Pd$_{3}$AuCu$_{4}$ [Pmm2]; GGA-PBEsol (remark: doubtful: the k-mesh, or the interpolation on it, may be too coarse); average DOS within approximately ±0.2 eV of the Fermi level 0.413 states/eV per atom
ordered Al$_{0.25}$In$_{0.25}$Ga$_{0.5}$P$_{0.75}$As$_{0.25}$ [Imm2]; HSE06@PBE; computed band gap 1.60 eV
MnFeCo [I4mm]; MEAM (force field); Hill shear modulus 56.50 GPa; VRH-averaged elastic modulus E 153.1 GPa; highest Γ-point phonon frequency of the simulation cell 254.2 1/cm
ordered GaTe$_{0.25}$Se$_{0.5}$S$_{0.25}$ [Cm]; rev-vdW-DF2; computed band gap 0.42 eV
NaVO$_{2}$ [C2/m]; vdW-DF; magnetic moment 0.00 μB per atom
PtS$_{2}$ [P$\bar{3}$m1]; vdW-DF-cx; bulk elastic modulus 57 GPa
MnNiSnO4 [Imma]; r²SCAN; largest on-site spin moment 4.450 Bohr magnetons
In$_{2}$Ga$_{3}$AlN$_{6}$ [P3m1]; GGA-PBEsol; atomic volume 10.3 Å^3/atom